## Ti3Co2Ni3 [P-62m]
PBEsol results
energy of formation: -0.35 eV per atom

## MgHgZn$_{2}$S$_{4}$ [No. 160]
MACE-MPA-0 (machine-learned potential) results
bulk modulus: 59 GPa

## La3P2O [Immm]
MACE-MPA-0 (machine-learned potential) results
energy of formation: -2.01 eV per atom

## NaBiTi$_{2}$O$_{6}$ (NBT) [No. 25]
PBEsol results
remark: doubtful: it relaxed to a cell whose proportions differ from the given one's by over 8%
energy of formation: -2.51 eV per atom